DFT results

- Ru (ruthenium metal) (#194), free-standing (10-10) slab, 2.35 nm thick,, 20 atomic layers, both surfaces Ru-terminated and cleaved 0.78 Å above the next layer, T = 300 K, transport along [0001]: RPBE on rescaled r2SCAN geometries (remark: not checked against measurements; functionals differ widely on its moments) G_ball/W 33.1 G₀/nm, ballistic conductance per unit cross-sectional area 1.08 ×10¹⁵ S/m², specific ballistic conductance (G/A) divided by its bulk value 0.657, conductivity relative to bulk at the same constant relaxation time 0.434, relative contribution of the higher-conductance spin channel to the ballistic conductance 50 %